Computed values

MgLaSc2Pd4(11-20) slab in R-3m, No. 166, 11.4 Å film by BEEF-vdW (remark: doubtful: it includes the strain energy of another functional's geometry) → surface energy σ 1.13 J m⁻²